{"formula": "TaAs₂", "sg": "#139", "case": "(101) surface, 9.5 Å film", "xc": "HSE06 hybrid DFT", "calculated band gap [eV]": 0.00}
{"formula": "LaScTiIr2", "sg": "I-4m2", "case": "(100) surface, 8.5 Å film", "xc": "HSE06 hybrid DFT", "WF [eV]": 3.15}
{"formula": "Au₂Rb₂SeTe", "sg": "#38", "xc": "HSEsol", "orientationally averaged effective hole mass (harmonic average) [mₑ]": 0.742}
{"formula": "Zn₃Pt₄ScSr₂", "sg": "#21", "xc": "r2SCAN meta-GGA", "average DOS within approximately ±0.4 eV of the Fermi level [states/eV per atom]": 0.412}
{"formula": "Hg₂PCl₂", "sg": "#12", "case": "Hg-site Cu (Cu_Hg) (next to 1 Cl and 1 P), 1 in 12", "xc": "DFT-LDA", "remark": "doubtful: it includes the strain energy of another functional's geometry", "ΔE_sub [eV]": 0.76}
{"formula": "β-AuTi₃", "sg": "#223", "case": "Ti-site Mo (Mo_Ti), 1 in 24", "xc": "PET-OMat-S (machine-learned potential)", "ΔE_sub [eV]": 0.40}
{"formula": "Si₁₁C", "sg": "#115", "case": "neutral C vacancy (V_C), 48-atom cell", "xc": "rev-vdW-DF2", "average DOS within approximately ±0.4 eV of the Fermi level [states/eV per atom]": 0.090}
{"formula": "NiPtCo₂Fe₂", "sg": "#164", "case": "(101̄0) surface, 7.0 Å film", "xc": "HSEsol", "calculated band gap [eV]": 0.00}
{"formula": "In₄ZnP₄S", "sg": "#160", "case": "(112̄0) surface, 8.2 Å film", "xc": "SCAN+rVV10", "CBM depth below vacuum [eV]": 3.96}
{"formula": "Zn₂CdMg₂S₅", "sg": "#119", "case": "(100) surface, 3.9 Å film", "xc": "N12", "CBM depth below vacuum [eV]": 3.07}
{"formula": "Ni₃La₂Si₂", "case": "(001) film, about 12 Å thick (on the ordered crystal's own axes), with Pt for the outermost Ni", "xc": "HSE06 hybrid DFT", "calculated band gap [eV]": 0.00}
{"formula": "FeBi2HfO6", "sg": "P21/c", "case": "(010) surface, 12.0 Å film", "xc": "DFT (PBEsol)", "valence band maximum below the vacuum level [eV]": 4.09}
{"formula": "Ir₄Fe₃Cr", "sg": "#139", "case": "(100) surface, 3.7 Å film", "xc": "r2SCAN+SOC", "remark": "doubtful: it includes the strain energy of another functional's geometry", "γ_surf [J m-2]": 2.86}
{"formula": "Cu₄Ag₅", "sg": "#139", "case": "(110) surface, 8.0 Å film", "xc": "DFT (PBEsol)", "remark": "doubtful", "average DOS within approximately ±0.2 eV of the Fermi level [states/eV per atom]": 0.326}
{"formula": "ScGe", "sg": "#141", "case": "(001) surface, 10.0 Å film", "xc": "r2SCAN meta-GGA", "average DOS within approximately ±0.2 eV of the Fermi level [states/eV per atom]": 0.735}
{"formula": "NaLi2AsO4", "sg": "Pmn21", "case": "N substituting for O (site 2 of 3), 1 in 16", "xc": "r2SCAN meta-GGA", "ΔE_sub [eV]": 5.09}